First-principles data

r²SCAN run on ZnAl in P63/mmc finished: net moment = 0.00 μB/atom